Compound  Space group  System  Theory  Remark  Result  expt.
K2Na2MgZn3P4  Fmm2, no. 42  uniaxially strained by +3% along [100], zero transverse strain  MACE-MPA-0 (machine-learned potential)  -  lowest Γ-point phonon frequency excluding acoustic modes (imaginary reported as negative) 80.32 cm-1  -
Na2Al2Po3Te  Fmm2, no. 42  -  HSE06 hybrid DFT  doubtful: it includes the strain energy of another functional's geometry  mixing energy relative to NaAlPo2 and NaAlTe2 in the I4/mcm structure 1.957 meV atom⁻¹  -
Zr2VAl3  R-3m, no. 166  +1.2% strain applied along the [0001] axis  DFT (PBEsol)  -  lowest Γ-point phonon frequency excluding acoustic modes (imaginary reported as negative) 131.9 cm-1  -
AuAg4  Immm  -  HSE06 hybrid DFT  -  volume per atom 17.6 Å3/atom  -
BeZnCdTe3  Cc, no. 9  -  DFT (PBEsol)  -  volume per atom 27.5 Å3/atom  -
La2CuBiS5  Ima2, no. 46  -  HISS  -  calculated smallest direct gap 2.795 eV; direction-averaged hole mass mh (harmonic mean) 1.566 m_e  -
In2Al2P3As  P3m1, no. 156  -  HISS  -  calculated smallest direct gap 2.187 eV  -
Ca2Pd2Ru2Si3Ge  C2  -  DFT (PBEsol)  -  volume per atom 16.9 Å3/atom  -
Rb2KWS4  I-42m, no. 121  -  r2SCAN+SOC  -  calculated band gap Eg 0.00 eV  -
Sn2ZrS3Se3  P3m1  at 2 GPa  r2SCAN+D3(BJ)  -  lowest Γ-point phonon frequency excluding acoustic modes (imaginary reported as negative) 25.93 cm-1  -
Ca4PBiO  I4mm, no. 107  -  DFT (PBEsol)  -  ΔEf -1.65 eV per atom  -
LiGaTe2  I4/mcm, no. 140  -  BEEF-vdW  -  ΔEf -0.50 eV per atom  -
In5Sb3As2  C2  -  HSE06 hybrid DFT  -  ΔEf -0.27 eV per atom  -
Au2TiAl  P4/mmm, no. 123  -  optB86b-vdW  -  volume per atom 16.5 Å3/atom  -
PbGe3  C2/m, no. 12  -  PET-OMAD-S (machine-learned potential)  -  Debye temperature from elastic constants 203.7 K  -
SrTiO3  P2_1/m, no. 11  -  r2SCAN meta-GGA  -  mean bond length between the Sr site and its 5 nearest neighbours 2.497 Å  -
AgZnAsS4  I-4, no. 82  -  AM05  -  ΔEf -0.19 eV per atom  -
RbCu4P3  R-3m, no. 166  -  DFT (PBEsol)  -  ΔEf -0.12 eV per atom  -
InAg6Al  P4/mmm, no. 123  -  DFT (PBEsol)  -  DOS within ~0.2 eV of EF 0.286 states/eV per atom  -
Mg2PbSeS2  C2/m, no. 12  -  HSE06 hybrid DFT  -  average distance between S and its 6 nearest neighbours 2.741 Å; average distance between Se and its 6 nearest neighbours 2.866 Å  -
AgTaW2Mo4  P4/mmm, no. 123  -  DFT (PBEsol)  without LO-TO splitting  highest optical phonon frequency at Γ 241 cm-1  -
ZnAlSbS  R3m, no. 160  -  MGGAC  -  electron band mass 0.22 m_e  -
InAlS2  Pnma  -  DFT (PBEsol)  -  lowest Γ-point phonon frequency excluding acoustic modes (imaginary reported as negative) 29.99 cm-1  -
tetragonal BiOBr  P4/nmm, no. 129  -  HSE06 hybrid DFT  -  calculated band gap Eg 3.14 eV  band gap 2.75 eV (indirect)
Ti2Ge  I4/mmm, no. 139  -  r2SCAN meta-GGA  -  in-plane ρλ product 31.05 10⁻¹⁶ Ω m²; ρλ product along [001] 15.63 10⁻¹⁶ Ω m²  -
KAuF4  I4/mcm  -  DFT-LDA  -  lowest Γ-point phonon frequency excluding acoustic modes (imaginary reported as negative) 50.49 cm-1  -
HgPbS2  Cm  -  PET-OMat-S (machine-learned potential)  -  lowest Γ-point phonon frequency excluding acoustic modes (imaginary reported as negative) 23.17 cm-1  -
LaSnSbSe6  P312, no. 149  -  DFT (PBEsol)  -  volume per atom 28.6 Å3/atom  -
Sc2TeSe  P-6m2, no. 187  +3% strain applied along the [0001] axis  r2SCAN meta-GGA  -  in-plane ρλ product 23.89 10⁻¹⁶ Ω m²; ρλ product along [001] 17.16 10⁻¹⁶ Ω m²; total energy per atom referenced to zero strain 5.505 meV atom⁻¹; σ (uniaxial, tension positive) 2.549 GPa  -
RbK2TeF  P4/mmm  -  r2SCAN meta-GGA  -  volume per atom 30.7 Å3/atom  -
AgGaAl5  P4/mmm  -  DFT (PBEsol)  -  ρ(300 K) 9.3 μΩ·cm  -
Sc3IrGa2AlGe2  Amm2  -  DFT (PBEsol)  -  Debye temperature from elastic constants 424.2 K  -